{"formula": "tetragonal MgCd2Zn2Se5", "sg": "I-4m2", "case": "lattice parameters set to MgHg2Zn2Se5 values", "xc": "DFT (r2SCAN)", "remark": "without LO-TO splitting", "highest-frequency Γ mode without LO–TO splitting [cm-1]": 318}
{"formula": "KNa2As", "sg": "R3m", "xc": "PET-MAD-S 1.6 (machine-learned potential)", "remark": "without LO-TO splitting", "highest-frequency Γ mode without LO–TO splitting [cm-1]": 218}